Computed values

crystal, symmetry, system, theory, remark, "change in the relaxed work of separation per H atom (its segregation energy from the crystal to the new surface, negative if it embrittles) [eV]", relative change in the relaxed work of separation (from the pure crystal's) [%], relaxed work of separation (both faces together) [J/m²]
gallium mononitride, P63mc, "(10-10) cleavage through a layer of interstitial H, wurtzite, 6.04 H atoms/nm² (1 per primitive surface cell), charge-neutral supercell, cleaved across an interlayer spacing of 1.84 Å, both faces terminated by Ga and N", r2SCAN+rVV10 on r2SCAN geometries, "not checked against measurements; the guests shear the closed cell, which makes the changes in the works too low", -3.00, -70.4, 1.222